Calculated properties

compound & method & a-axis lattice thermal conductivity at 300 K (r2SCAN, phonon BTE) [W/(m K)] & r2SCAN lattice thermal conductivity κL in the b direction at 300 K from the phonon Boltzmann equation [W/(m K)] & phonon thermal conductivity along the c axis at 300 K from r2SCAN Boltzmann transport calculations [W/(m K)] & phonon mean free path at 50% cumulative lattice thermal conductivity at 300 K (BTE, r2SCAN) [nm] & direction-averaged phonon thermal conductivity of the isotopically pure crystal at 300 K from the Boltzmann transport equation with r2SCAN [W/(m K)] & τ_4ph⁻¹/τ_tot⁻¹ for heat-carrying modes (r2SCAN-BTE, T = 300 K) [%] \\
\hline
spinel cadmium thioaluminate & r2SCAN meta-GGA & 7.33 & 7.33 & 7.33 & 75.7 & 7.41 & 4.0 \\